| Compound | System | Method | Remark | Result |
|---|---|---|---|---|
| SrTiO$_3$ with the perovskite structure | (001) film at -2% biaxial strain, space group I4cm, pseudocubic axes a ≤ b, single domain at 0 K and fixed strain | DFT (PBEsol) | the same calculation in r2SCAN+rVV10 missed its lab check; the cell is polar, so this may be a frozen ferroelectric's response; omits the quantum motion that keeps real SrTiO3 non-polar | orientationally averaged static dielectric constant 103; through-thickness static relative permittivity 54.2; ε$_s$ along a 128; static dielectric constant along b 128; zero-frequency relative permittivity for E ∥ c 54.2 |
| tetragonal P42/nmc HfO$_2$ with Ti substituting 6.25% of the cations | stress-free, one quasi-random Hf30Ti2O64 cell | DFT-LDA | the same calculation in r2SCAN+rVV10 missed its lab check; the tetragonal cell is distorted, and is tetragonal only on average; the cell is held, and may deform if free | orientationally averaged static dielectric constant, clamped cell 49.9; minimum principal value of the static relative permittivity tensor at fixed strain 20.1; intermediate principal value of the clamped static dielectric tensor 59.6; maximum principal value of the clamped static dielectric tensor (constant strain) 70.1 |